Calculated properties

r²SCAN shifted to the HSE06 gap gives Sc₂CaS₄ (Fd3̄m) a direct-transition absorption onset at α = 10 × 10⁴ cm⁻¹ of 3.67 eV, an absorption coefficient at 589 nm from direct transitions of 0.00 per μm and an ideal solar cell efficiency for a 0.5 μm thick absorber with direct absorption only of 2.7 %.
DFT-r2SCAN gives TcMgSr₂O₆ (Fm3̄m) a volume per atom of 12.2 Å³ per atom.
DFT-r2SCAN predicts that Bi₂Zr₈S (C2/m) has a bulk modulus B of 105 GPa.
r²SCAN+U gives CoZnHgF₆ (P3̄1c) a first-neighbor distance r(Zn–F) of 2.03 angstrom, a first-neighbor distance r(Co–F) of 2.04 angstrom and a first-neighbor distance r(Hg–F) of 2.32 angstrom.
r²SCAN+rVV10 gives rock-salt holmium polonide a plasma frequency of 5.62 eV, an rms band velocity at the Fermi level of 7.50 ×10⁵ m/s and a ρλ of 12.5 ×10⁻¹⁶ Ω m².
DFT-r2SCAN predicts that Zn₁₅Ru₂Ca₂ (R3̄m) has a Ca 3d projected DOS at the Fermi level (states/eV per Ca atom) of 0.48, a Ru 4d projected DOS at the Fermi level (states/eV per Ru atom) of 1.21 and a Zn 3d projected DOS at the Fermi level (states/eV per Zn atom) of 0.010.
r²SCAN+U gives NaPuMoO₈Se (I4̄) a volume per atom of 13.2 Å³ per atom.
DFT-r2SCAN predicts that ScAuS₂ (R3̄m) has a magnitude of C_Q(S) of 12.0 MHz and a frequency of the uppermost S NQR line of 5.99 MHz.
DFT-r2SCAN predicts that In₃La₁₀Te₃ (P6̄2m) has a μ_0M of 0.041 T and a spin polarization at E_F of 12 %.
DFT-r2SCAN predicts that RuMo₃Nb₄ (Pmmm) has an elastic constant C44 of 139 GPa, an elastic constant C55 of 66.8 GPa and an elastic constant C66 of 76.5 GPa.
DFT-r2SCAN gives HfO₂ (hafnium oxide) (Pbcn) a ⟨q_Bader⟩(Hf) of 2.75 e and a ⟨q_Bader⟩(O) of -1.37 e.
DFT-r2SCAN gives Pd₂Ca₃Sr₄ (C2/m) a first-neighbor distance r(Ca–Pd) of 2.92 angstrom, a first-neighbor distance r(Sr–Pd) of 3.11 angstrom and a first-neighbor distance r(Sr–Ca) of 3.81 angstrom.